{"compound": "V3Ga2N", "space_group": "P4132", "method": "r2SCAN+DMFT at 600 K with a fixed double counting, paramagnetic", "DMFT gap in the paramagnetic phase [eV]": 0.0, "m*/m_DFT from DMFT": 1.29}
{"compound": "N3 Sc4 Si1", "space_group": "P6_3/mmc", "method": "HSE06", "calculated E_gap [eV]": 0.00}
{"compound": "K1 Se3 Tl1", "space_group": "P2_1/c", "method": "r²SCAN", "first-step mass loss due to Se release [%]": 16.4}
{"compound": "Cu4 Mg1 Y1", "space_group": "F-43m", "method": "r²SCAN", "net magnetization [μB per atom]": 0.00}
{"compound": "Ti5VIr6", "space_group": "Immm", "method": "r²SCAN", "largest atom-resolved magnetic moment [Bohr magnetons]": 1.50, "μ_0M_s [T]": 0.00, "absolute value of the spin polarization at EF [%]": 0.00, "lowest energy among non-FM spin configurations, referenced to FM [meV per magnetic atom]": -28}
{"compound": "Au1 Ga1 Se2", "space_group": "I-42d", "method": "r2SCAN+rVV10", "V/N [A^3/atom]": 24.2}
{"compound": "Cu1 S8 Sc5", "space_group": "F-43m", "system": "element: Sc", "method": "r2SCAN+U+V", "mean r2SCAN linear-response U [eV]": 4.29, "average metal–ligand intersite Hubbard V from linear response (r2SCAN) [eV]": 0.44}
{"compound": "Ho1 N4 Ta2", "space_group": "Cmcm", "method": "r2SCAN+DMFT at 600 K, paramagnetic", "remark": "4f moments left out; 4f levels left out", "m*/m_DFT from DMFT": 1.04, "electronic specific heat coefficient γ per formula unit from dynamical mean-field theory [mJ/(mol K²)]": 2.2, "instantaneous local moment (DFT+DMFT) [Bohr magnetons]": 1.453, "DMFT local moment m_loc on long timescales [Bohr magnetons]": 0.08, "DMFT gap in the paramagnetic phase [eV]": 0.0}